Simulation summary

formula & functional & remark & result \\
\hline
melt-quenched amorphous silicon-carbon-hydrogen (82 at.% Si, 13 at.% C and 5 at.% H, density 2.336 g/cm³) & r²SCAN+rVV10 & a learned potential made the glass & Young modulus 128.561 GPa; average bond length 2.251 Å; energy of formation from the elements 0.248 eV per atom; scalar pressure -2.171 GPa \\
melt-quenched amorphous Ge$_{0.06}$Te$_{0.6}$Se$_{0.34}$ & r²SCAN+rVV10 & a learned potential made the glass; its conductivities tend to be high & Cahill-Pohl minimum thermal conductivity at 300 K 0.22 W/(m·K); high-temperature amorphous limit of thermal conductivity (Cahill–Pohl) 0.22 W/(m·K); longitudinal sound velocity 2.04 km/s; transverse acoustic velocity 1.07 km/s \\
melt-quenched amorphous Al$_{0.79}$P$_{0.21}$O$_{1.71}$ & r²SCAN+rVV10 & a learned potential made the glass & harmonic specific heat at 500 K 0.992 J/g·K; harmonic specific heat at 600 K 1.05 J/g·K \\
melt-quenched amorphous Ga$_{0.17}$Ge$_{0.28}$Se$_{0.55}$ & r²SCAN+rVV10 & a learned potential made the glass; this method failed its lab check; its conductivities tend to be low & thermal conductivity at 100 K from Allen-Feldman theory 0.187 W/(m·K); thermal conductivity at 150 K from Allen-Feldman theory 0.203 W/(m·K); thermal conductivity at 200 K from Allen-Feldman theory 0.211 W/(m·K); thermal conductivity at 250 K from Allen-Feldman theory 0.214 W/(m·K); thermal conductivity at 400 K from Allen-Feldman theory 0.218 W/(m·K); thermal conductivity at 500 K from Allen-Feldman theory 0.219 W/(m·K) \\